Computed values

Compound; Symmetry; Method; Mean free path of electrons at 300 K in r2SCAN [nm]
NdB2C; Pmma; phonons alone in r2SCAN, at 300 K; 8.6